Simulation summary

PBEsol run on tetragonal dizirconium silicide (I4/mmm, #139), (100)-oriented surface, 9.7 Å film finished: work function = 3.64 eV
r²SCAN run on Ta8Pd (I4/mmm), (100) surface, 4.8 Å film finished: work function = 3.74 eV
r2SCAN+SOC run on AuAg4In7 (Amm2), neutral B interstitial, 24-atom cell, from the pure elements (remark: doubtful: it includes the strain energy of another functional's geometry) finished: E_form = 1.68 eV
r²SCAN run on orthorhombic Sr₃MgIn (Cmcm, #63), (001)-oriented surface, 8.7 Å film (remark: doubtful) finished: DOS near E_F (about ±0.2 eV) = 0.797 states/eV per atom
PBEsol run on hexagonal Sc₃Rh₂In₃ (P6̄2m, #189), (101̄0)-oriented surface, 6.4 Å film finished: DOS near E_F (about ±0.2 eV) = 0.891 states/eV per atom
PBEsol run on ErAl3B4O12 (R32), neutral B vacancy (site 1 of 2), 40-atom cell, from the pure elements (remark: doubtful) finished: E_form = 11.12 eV
PBEsol run on tetragonal pentatitanium trisilicide (I4/mcm, #140), Cᵢ×, 32-atom cell, Si-rich finished: E_form = 0.18 eV
HSE06 run on stannite Cu₂ZnSiTe₄ (I4̄2m, #121), Se_Te, 1 in 16 finished: calculated maximum gap around the Fermi energy = 1.099 eV, calculated gap between the highest occupied and lowest unoccupied levels = 1.099 eV; vs measured: undoped Cu2ZnSiTe4 (tetragonal, I-42m): band gap 1.47 eV